DFT-r2SCAN predicts that Sc$_{4}$MgRu$_{3}$ in Im-3m, cubic has a formation energy of -0.4 eV per atom.
DFT-r2SCAN gives ordered ScIn$_{1.5}$Al$_{1.5}$S$_{6}$ in P312, trigonal a formation energy of -1.2 eV per atom.
r2SCAN+rVV10 gives CdGa$_{2}$GeAs$_{4}$ in I-4, tetragonal a formation energy of -0.3 eV per atom.
DFT-HSE06 predicts that MoB$_{2}$O$_{6}$ in C2, monoclinic has a formation energy of -2.2 eV per atom.
DFT-r2SCAN gives Tl$_{4}$PbBi$_{3}$ in P3m1, trigonal a formation energy of 0.0 eV per atom.
DFT-r2SCAN gives Nb$_{6}$AuIn in F4$_{1}$32, cubic a formation energy of -0.1 eV per atom.
r2SCAN+rVV10 gives BiNbO4 in C2/c a formation energy of -2.3 eV per atom.
DFT-r2SCAN gives V$_{3}$MoN$_{4}$ in P-4m2, tetragonal a formation energy of -1.0 eV per atom.
r2SCAN+rVV10 predicts that Ge$_{5}$Te$_{6}$ in R-3m, rhombohedral has a formation energy of 0.0 eV per atom.
DFT-HSE06 gives Mg$_{2}$SnTa$_{2}$O$_{9}$ in Cc, monoclinic a formation energy of -2.6 eV per atom.
DFT-r2SCAN predicts that Ta$_{4}$CoSi in P4/mcc, tetragonal has a formation energy of -0.4 eV per atom.
r2SCAN+rVV10 gives ordered In$_{0.25}$Ga$_{0.75}$Se in Pnma, orthorhombic a formation energy of -0.6 eV per atom.
DFT-r2SCAN predicts that Mg$_{4}$Sc$_{2}$Zr$_{3}$N$_{9}$ in Immm, orthorhombic has a formation energy of -1.6 eV per atom.
DFT-HSE06 predicts that ZnInGaSnO6 in R3 has a formation energy of -1.6 eV per atom.
DFT-r2SCAN gives Cu$_{3}$Ge$_{15}$O$_{26}$ in Cm, monoclinic a formation energy of -1.6 eV per atom.
DFT-r2SCAN predicts that Zr$_{4}$Mo in C2/m, monoclinic has a formation energy of 0.1 eV per atom.
DFT-r2SCAN gives Co$_{2}$Be$_{9}$Al in P-4m2, tetragonal a formation energy of -0.2 eV per atom.
r2SCAN+rVV10 gives Ba$_{3}$Rh in P-31m, trigonal a formation energy of -0.2 eV per atom.
DFT-r2SCAN gives LaTaO4 in P21/c a formation energy of -3.5 eV per atom.
DFT-r2SCAN predicts that MgFe$_{3}$Al$_{2}$Si$_{2}$N$_{8}$ in P-4, tetragonal has a formation energy of -0.9 eV per atom.
r2SCAN0 gives Rb$_{3}$TaO$_{3}$(O$_{2}$) in P2$_{1}$/c, monoclinic a formation energy of -2.1 eV per atom.
vdW-DF-cx gives HfNb3S8 in P2/m a formation energy of -1.2 eV per atom.
HSE06+D3 gives BiAs in Pnma a formation energy of 0.0 eV per atom.
optB86b-vdW predicts that CsNdCuTe$_{3}$ in Cmcm, orthorhombic has a formation energy of -0.9 eV per atom.